First-principles data

Compound; Theory; Remark; Electron barrier height [eV]; Hole barrier height [eV]
Mo₂C(101) [Pbcn] on a Li₂ZrF₆(101̄1) [P3̄1m] substrate; r2SCAN+rVV10 with HSE06 band edges; this method failed a lab check: a barrier's change between two metals on one substrate; 1.20; 7.78